Computed values

## BaCd3O4 (Pm-3m)
LDA results
volume: 15 Å³/atom

## Be (#194), (10-10) biaxial strain, ε = +0.75%
PBEsol results
phonon-limited resistivity at 300 K: 4 μΩ cm
experiment: unstrained Be (α hcp, P63/mmc): resistivity = 4 μΩ cm (293 K)